DFT results

Tl3NbSe4 [I-43m], on the lattice of Tl3VSe4
functional: DFT-PBE
remark: without LO-TO splitting
highest Γ-point phonon frequency: 306 cm-1